Simulation summary

We ran r2SCAN on r2SCAN+rVV10 geometries on a C atom (in C2H5Al; bonded to 2 H, C and Al) of the adsorbed product of the step O-H* + O-AlEt2* → (O)2AlEt* + C2H6 (earlier: AlEt3 monomer binds at O-H and loses Et as C2H6) on amorphous SiO2 bearing 4.1 OH groups per square nanometer (coverage 0.69 per nm²) (remark: one small patch, and a learned potential made the glass; the surface is metastable, as it has a lower form; the product may have lower forms) and found that its ground-state QTAIM charge of C is -0.70 e, its Bader charge of C with the core hole (hole charge included) is -1.36 e and its screening electrons gained by the adsorbate with the core hole (Bader count, which overstates charge transfer) is 0.11.
We ran r2SCAN on r2SCAN+rVV10 geometries on a C atom (in C3H7O; bonded to H, O and 2 C) of reacted acetone (turned into C3H7O (with H from the slab, on Si)) on hydrogen-passivated Si(100)-2×1 surface with a single H on every dimer atom (coverage 0.85 per nm²) (remark: other products may be lower) and found that its ground-state QTAIM charge of C is 0.51 e, its Bader charge of C with the core hole (hole charge included) is -0.59 e and its screening electrons gained by the adsorbate with the core hole (Bader count, which overstates charge transfer) is 0.17.